DFT results

## amorphous InGaZnO4 (cooled at 3 K/ps), O atom (bonded to 1 In, 2 Ga and 1 Zn; 2.99 Å from the defect) at an O vacancy holding one H (charge -1; as H on metal; the missing O was bonded to 3 In; nearest metals In at 1.9 Å, In at 1.9 Å, In at 2.0 Å, Zn at 2.9 Å and Ga at 3.5 Å)
r²SCAN results
remark: such values missed their lab check; a learned potential made the glass; metals trap two of the electrons, and in HSE06 such forms are almost never as stable as charge +1; includes a lasting rearrangement of the glass
electric quadrupole coupling constant C_Q of the O-17 nucleus: -2.21 MHz
electric-field-gradient (EFG) asymmetry η: 0.41